DFT results

| Compound | Symmetry | System | Method | Remark | Result |
|---|---|---|---|---|---|
| GeNi2 | P63/mmc | Mn substituting for Ni (11-fold site), 1 in 24 | PET-OMat-S (machine-learned potential) | - | substitutional energy 0.70 eV |
| CaGe2PtZn | I-4m2 | - | BEEF-vdW | doubtful: it includes the strain energy of another functional's geometry | ΔHf -0.50 eV atom⁻¹ |
| K2Li2SSe | P4mm | P substituting for S, 1 in 4 | SevenNet-0 (machine-learned potential) | - | substitutional energy 2.58 eV |
| Ta2NbCN2 | P3m1 | - | PBEsol | - | volume per atom 10.8 Å³/atom |
| CaMg2AsSb | P3m1 | (11-20) surface, 6.7 Å film | r2SCAN+rVV10 | - | valence band maximum below the vacuum level 4.67 eV |
| (10-10)-oriented GaLa6Sb2 surface | P-62m | 7.4 Å film | PBEsol | - | N(E) within ~0.2 eV of EF 1.648 states/eV per atom |
| CV2 | - | film with its surfaces parallel to the (110) planes, about 7 Å thick, with Ti for the outermost V | TASK | - | vacuum work function 2.09 eV |
| HfMg3MnN6Ti | C2 | - | PBEsol | - | net magnetization 0.25 Bohr magnetons per atom |
| AgGaSn2 | P4/mmm | - | PBEsol | - | N(E) within ~0.4 eV of EF 0.381 states/eV per atom |
| LuO6ScY2 | P-6m2 | neutral O vacancy defect (next to 3 Sc), 30-atom cell | r2SCAN | - | average outward displacement of the defect's nearest neighbors 0.068 angstrom; maximum host-atom displacement Δr_max 0.068 angstrom |
| Pd5Se8 | I-4m2 | neutral native Se interstitial, 26-atom cell | OFR2 | - | N(E) within ~0.4 eV of EF 0.440 states/eV per atom |
| (100)-oriented HfInIr2 surface | I4/mmm | 6.4 Å film | HSE06 | - | N(E) within ~0.2 eV of EF 0.567 states/eV per atom |
| (001)-oriented BiO4Y surface | P2/c | 5.4 Å film | SevenNet-0+D3(BJ) (machine-learned potential) | - | specific surface energy 1.14 J m⁻² |
| Nb2VCN2 | Pm | P substituting for C (site 1 of 2), 1 in 4 | HSE12s | - | N(E) within ~0.4 eV of EF 0.348 states/eV per atom |
| AsC2PTi4 | P-6m2 | neutral C-on-As antisite, 32-atom cell | PBEsol | - | N(E) within ~0.4 eV of EF 0.542 states/eV per atom |
| HfFeB4 | Cmmm | - | HSE06 | doubtful: it includes the strain energy of another functional's geometry | ΔHf -0.50 eV atom⁻¹ |
| CrNi5 | P-62m | - | r2SCAN | - | net magnetization 0.92 Bohr magnetons per atom |
| Ge7Si3Sn2 | Cm | Bi substituting for Sn (next to 3 Ge and 1 Si), 1 in 6 | MS-PBEl | - | computed HOMO-LUMO gap 0.000 eV |
| BaBiLiSSe2 | Cmcm | - | PBEsol | - | ΔHf -1.23 eV atom⁻¹ |
| (100)-oriented Co3Fe5 surface | I4/mmm | 4.0 Å film | PET-OMat-S (machine-learned potential) | - | specific surface energy 2.38 J m⁻² |
| Hf3S3Se2Te | R3 | sheet, 1 layer | LDA | doubtful: it includes the strain energy of another functional's geometry | ΔHf -1.42 eV atom⁻¹ |
| (010)-oriented Cu2NiTi surface | P21/m | 3.8 Å film | r2SCAN | - | N(E) within ~0.2 eV of EF 0.633 states/eV per atom |
| PdPt2Te6 | P-31m | - | r2SCAN+SOC | - | N(E) within ~0.2 eV of EF 0.360 states/eV per atom |
| (0001)-oriented Al4Rh3 surface | R-3m | 20.2 Å film | HSE06 | - | computed electronic band gap 0.00 eV |